Simulation summary

formula; space group; system; functional; remark; result
Ge6Si5C; Pm, No. 6; neutral antisite silicon on the germanium sublattice (site 5 of 6), 72-atom simulation cell; GFN1-xTB (tight binding); -; density of states within about 0.4 eV of the Fermi level 0.112 states/eV per atom
Pt2Co5Al7; P2/m, No. 10; -; r2SCAN; -; volume 12.3 Å³/atom
Cd5HgS4Te2; P1; neutral Hg-on-Te antisite (next to 3 Cd and 1 Hg), 24-atom cell; HISS; -; "calculated widest gap near the Fermi level 0.887 eV; calculated gap between filled and empty levels 0.887 eV"
Hf6CO2; P-31m, No. 162; -; r2SCAN; -; "density 13.22 g/cm³; mean distance to the nearest neighbour 2.250 Å; lattice constant a 5.607 Å; lattice constant c 5.144 Å; mean distance from Hf to its 3 nearest neighbours 2.271 Å"
Ga2V2O7; C2/m, No. 12; -; PBEsol; without LO-TO splitting; highest zone-center phonon 816 cm-1
Cs2KRbTe2Se4; Cm, No. 8; -; LDA; doubtful: it includes the strain energy of another functional's geometry; formation energy -0.82 eV/atom
CaPtZnAl2(100); I4mm, No. 107; t_film = 6.2 Å; SevenNet-l3i5 (machine-learned potential); -; surface energy 0.96 J/m2
Cd2Hg2STe3; Pmm2, No. 25; -; HSE06; -; "calculated widest gap near the Fermi level 0.668 eV; calculated gap between filled and empty levels 0.668 eV"
Zr3CoNi2Al3; -; (10-10) film, about 12 Å thick (on the ordered crystal's own axes), with Pt for the outermost Ni; LDA; -; calculated band gap 0.00 eV
BaPt2In(10-10); P63/mmc, No. 194; t_film = 8.0 Å; MACE-MPA-0 (machine-learned potential); -; surface energy 1.01 J/m2
LaRuPd2Al4; R-3m, No. 166; neutral antisite palladium on the aluminum sublattice (13-fold site), 32 atoms per supercell, pure elements as reference; PET-OMat-S (machine-learned potential); -; formation energy 1.24 eV
Ta3TiC3Si; Cm, No. 8; -; OFR2; -; density of states within about 0.4 eV of the Fermi level 0.325 states/eV per atom
ZrIn6; Fm-3m; neutral He interstitial, 28-atom cell, In-rich; PBEsol; -; formation energy 0.34 eV
Ba2NiO4; I4/mmm, No. 139; potassium atom occupying a barium lattice site, 25% K-doped; r2SCAN; -; "lattice constant a 3.944 Å; lattice constant c 12.96 Å; mean distance from the doped site to its 9 nearest neighbours 2.778 Å; change in volume per atom -0.620 %"
LaTiPt2Zn; I-4m2, No. 119; -; PBEsol; -; formation energy -0.82 eV/atom
Y5Pd4Ga; P4/mmm; neutral Y vacancy (site 1 of 3), 40-atom cell, from the pure elements; PET-OMat-S (machine-learned potential); -; formation energy 2.27 eV
VW4Si3(100); I4/mcm, No. 140; t_film = 9.6 Å; HSE06; doubtful: it includes the strain energy of another functional's geometry; surface energy 3.22 J/m2
Ba2Pd6BAs; R-3m; P substituting for B, 1 in 4; r2SCAN; -; substitution energy -1.29 eV
UPtGa5; P4/mmm, No. 123; -; LDA; not the ground state; density of states within about 0.4 eV of the Fermi level 1.037 states/eV per atom
La2Cu3Si(10-10); P63/mmc, No. 194; t_film = 4.8 Å; r2SCAN+rVV10; -; work function 2.52 eV
La8As3P3N; R-3m, No. 166; neutral arsenic vacancy, 30 atoms per supercell, pure elements as reference; PBEsol; doubtful: this method may have relaxed the cell to another structure than the given one; formation energy 3.16 eV
YCoGa; P-62m; -; PBEsol; -; "elastic constant C33 138.0 GPa; elastic constant C44 57.01 GPa; Poisson's ratio (Hill average) 0.339; longitudinal speed of sound in a polycrystal 4.789 km/s; transverse speed of sound in a polycrystal 2.363 km/s; elastic Debye temperature 307.9 K"
RhCo2Ni; I4/mmm, No. 139; -; PBEsol+DMFT; -; calculated band gap 0.00 eV
RbMnP; P4/nmm; (100) surface, 13.4 Å film; LDA; -; magnetic moment 0.68 μB/atom
Co2NiPd2Pt5Cu6; P1, No. 1; -; r2SCAN; -; "density of states within about 0.4 eV of the Fermi level 0.721 states/eV per atom; spin polarisation near the Fermi level -33.73 %; largest spin moment on one atom 2.151 μB"
LaZnSi; P63/mmc, No. 194; -; r2SCAN+SOC; -; density of states within about 0.4 eV of the Fermi level 0.565 states/eV per atom
Hf2SnS4Se2; Cm, No. 8; neutral hafnium vacancy (site 2 of 2), 27-atom simulation cell; r2SCAN+D3(BJ); -; "mean outward shift of the defect site's first shell of neighbours -0.335 Å; largest shift of a host atom 2.115 Å"
fcc platinum; -; substitutional lead, substituted fraction x = 1/27; HISS; -; density of states within about 0.4 eV of the Fermi level 1.045 states/eV per atom
InAl3As3Sb(11-20); P3m1, No. 156; t_film = 6.2 Å; LDA; doubtful: it includes the strain energy of another functional's geometry; surface energy 0.73 J/m2
MgAuIn; -; (110) film, about 9 Å thick, with Hg for the outermost Au; r2SCAN; -; density of states within about 0.2 eV of the Fermi level 0.451 states/eV per atom
Nb5V(110); C2/m, No. 12; t_film = 12.2 Å; LDA; -; density of states within about 0.2 eV of the Fermi level 1.317 states/eV per atom
Zr3RuZn2(10-10); P-3m1, No. 164; t_film = 15.9 Å; r2SCAN; -; surface energy 1.77 J/m2